Simulation summary

RbTh2(PO4)3 in #15 was studied in DFT (r2SCAN) (remark: has imaginary modes; without LO-TO splitting), where its highest phonon wavenumber at q = 0 (without LO–TO splitting) equals 1142 cm-1.